Simulation summary

Within rev-vdW-DF2, the surface step CH3OH* + O* → CH3O* + OH* on an Ru(0001) slab carrying 9.8 preadsorbed O atoms per nm² (slab area 1.02 × 10⁻¹⁴ cm² per cell) (remark: this method missed its lab check on clean surfaces' barriers) is found to have an activation barrier from the separately adsorbed reactants of 0.39 eV, a reverse activation barrier from the separately adsorbed products of 0.12 eV and an energy of the transition state less that on the clean surface, both relative to the gas of 0.44 eV.
the reaction Mo(CH2CHCH2)Cp(CO)2* + O* → Mo(CH2CHCH)Cp(CO)2* + OH* on Mo(110) precovered with 4.6 O per nm² (slab area 1.75 × 10⁻¹⁴ cm² per cell) was studied in optB88-vdW//rev-vdW-DF2 (remark: the same calculation in rev-vdW-DF2 missed its lab check on clean surfaces' barriers), where its activation barrier from the separately adsorbed reactants equals 1.65 eV.
Al(C2H5)2* + CuCl* -> Al(C2H5)2Cl* + Cu* on Al/Cu-terminated θ CuAl2 (101) was studied in rev-vdW-DF2 (remark: this method missed its lab check; the saddle is only one stage's, and another may be higher; DFT didn't follow the whole path), where its activation barrier from the separately adsorbed reactants equals 0.00 eV.
the conversion of adsorbed Rh(cod) and adsorbed O into adsorbed Rh(cyclo[CCH2CH2CHCHCH2CH2CH]) and adsorbed OH on rhodium(100) (cod: 1,5-cyclooctadiene) was studied in r²SCAN+rVV10//rev-vdW-DF2 (remark: the same calculation in rev-vdW-DF2 missed its lab check), where its activation barrier from the separately adsorbed reactants equals 0.77 eV.